{"formula": "OSiMe3/OH-terminated a-SiO2 (2.1 and 2.1 groups/nm², respectively)", "case": "band of the bend of OH bonded to Si (mixed with the motion of the slab's own bonds; Si-O stretch of OH bonded to Si; one mode per cell), 1.5 nm² per periodic cell", "xc": "GGA-PBEsol", "remark": "such values missed their lab check in r2SCAN+rVV10; one small patch, and a learned potential made the glass", "harmonic frequency [cm⁻¹]": 990}
{"formula": "Si(100)-(2×1):H,OH (one of each per dimer, OH at the same end of every dimer in a row)", "case": "band of the Si-O stretch of OH bonded to Si (4 modes per cell), 1.2 nm² per periodic cell", "xc": "rev-vdW-DF2", "intensity-weighted average harmonic wavenumber [cm⁻¹]": 794}